First-principles data

Interstitial argon (Ar<sub>i</sub>) diffusion in ZB InP (path: the lowest for long-range travel, charge 0) was studied in DFT-r2SCAN, where its migration barrier equals 1.01 eV. Within ωB97X-D3(BJ), the MoO<sub>2</sub>Cl<sub>2</sub> + CH<sub>3</sub>SH → MoO<sub>2</sub>(CH<sub>3</sub>S)Cl + HCl TS (protolysis, gas phase) (singlet pathway) is found to have a length of the developing hydrogen–chlorine bond of 1.44 Å and a Mayer bond order of the forming H-Cl bond of 0.61. the reaction SiCl4* → SiCl3* + Cl* on Si-terminated tetragonal WSi2(112) precovered with 14.5 Si per nm² (1.24 nm² cell) was studied in optB88-vdW//rev-vdW-DF2 (remark: the same calculation in rev-vdW-DF2 missed its lab check on clean surfaces' barriers; the search may have missed a lower arrangement of the layer; the saddle is mainly another motion than the bond's breaking; the clean surface's value is doubtful; it binds differently on the clean surface), where its transition-state energy relative to that on the clean surface, both referenced to the gas phase equals 0.00 eV. An I atom (bonded to Si, and to Zr of the surface) of intact adsorbed SiH2I2 on bare monoclinic-phase ZrO<sub>2</sub> (-111) substrate (at a coverage of 0.75/nm²) was studied in HSE06 ΔSCF on r²SCAN+rVV10 geometries (remark: its lab check passed, but had no case like this; partly dissociated, with a bond stretched by over 18%; at best metastable, as a reacted form is lower), where its E<sub>B</sub>(I 3d5/2) (adsorbate-free surface E<sub>vac</sub> = 0, calibrated to one experimental line) equals 625.08 eV. Interstitial B in WN (Pm-3m) (most stable site, B next to 6 W) was studied in DFT-r2SCAN, where its q<sub>Bader</sub>(B) equals -1.01 e and its Bader atomic volume of boron equals 8.3 Å3. Within rev-vdW-DF2, the band of the bend of CH bonded to two C and Ru (the 6th highest in wavenumber of 6 such; 3 modes per cell) at the reacting site after the step RuCp2 → Ru(C5H5)* + C5H5* on adsorbate-free W(110) (slab model with a cell area of 1.1 nm²) (remark: not checked against measurements; the product may have lower forms) is found to have an IR intensity per cell with the field normal to the surface of 49 km/mol. Within r²SCAN+rVV10, a free-standing fluorite-type CeO<sub>2</sub> (Fm-3m) nanosheet with (111) faces and 5 cation layers (ε<sub>∥</sub> = +2% (biaxial), no surface passivation) (remark: not checked against measurements) is found to have a tension-positive in-plane stress of the strain-matched bulk in the direction of the 7.83 Å cell edge of 4.42 GPa, an in-plane stress perpendicular to the 7.83 Å cell edge in the bulk crystal at the same strain (tensile positive) of 4.42 GPa, a magnitude of the in-plane shear component of the bulk stress tensor at the same strain (x along the 7.83 Å cell vector) of 0.01 GPa, a surface stress σ<sub>s</sub> parallel to the 7.83 Å side of the cell (+ tensile, − compressive) of 3.72 N/m, a surface stress in the in-plane direction orthogonal to the 7.83 Å edge of the surface cell (positive values tensile) of 3.73 N/m and a magnitude of the surface shear stress along the 7.83 Å cell edge of 0.00 N/m. monoclinic (P21/c) Hf0.5Zr0.5O2 with Y on 6.25% of the cation sites and P on 6.25% of the cation sites (stress-free, one quasi-random Hf14Zr14Y2P2O64 cell) was studied in DFT-PBEsol, where its mean strain-clamped static permittivity, electronic plus ionic equals 18.9, its smallest principal static relative permittivity, strain-clamped equals 16.0, its median principal value of the static relative permittivity tensor, constant strain equals 18.4 and its highest principal static relative permittivity at constant strain equals 22.2. Within r²SCAN+rVV10, the Al(001)/P4mm-BaTiO<sub>3</sub>(001)/Al(001) junction in short circuit (16 cation planes thick, ending in TiO2 below and BaO above, fcc Al strained to fit the film, started as one domain, polarized toward the top interface, polarity named as it started) (remark: not checked against measurements) is found to have an average out-of-plane polar displacement of cations relative to anions in the bulk of 0.14 Å. Pca2₁ HfO<sub>2</sub> with 3.12% Al on cation sites and 1.56% H on anion sites (no applied stress, one quasirandom Hf<sub>31</sub>AlO<sub>63</sub>H supercell, single-domain homogeneous reversal, Pbcm-mediated, O crossing from one side of the cation planes to the other) was studied in r²SCAN+rVV10 (remark: not checked against measurements), where its barrier height for polarization switching equals 164.1 meV per formula unit, its relative energy of the reversed state (initial state = 0, dopants not redistributed) equals 18.3 meV per formula unit and its P<sub>s</sub> = ΔP/2 along the c axis equals 70.6 μC/cm². Within r²SCAN ΔSCF on r²SCAN+rVV10 geometries, a C atom (in C6H16NSi; bonded to H, N and 2 C; one of 2 alike) of reacted SiH3(NiPr2) (split into C6H16NSi (on Cu and O) and H (on Cu)) on bare Cu2O(111) (coverage 0.81 per nm²) (remark: its lab check passed, but had no case like this; another termination may be more stable; the surface is metastable, as it has a lower form; includes a rearrangement of the slab; other products may be lower; less sure, as electrons probably drifted into a level that the hole pulls down) is found to have an E<sub>B</sub>(C 1s) (adsorbate-free surface E<sub>vac</sub> = 0, calibrated to one experimental line) of 291.45 eV. Within r²SCAN+rVV10, C<sub>2</sub>H<sub>6</sub> adsorbate on a bare m-HfO<sub>2</sub>(001) slab (adsorbed as the whole molecule, 0.95 per square nanometre) (remark: the surface is metastable, as it has a lower form) is found to have an electronic adsorption energy ΔE<sub>ads</sub>, exothermic negative of -0.41 eV.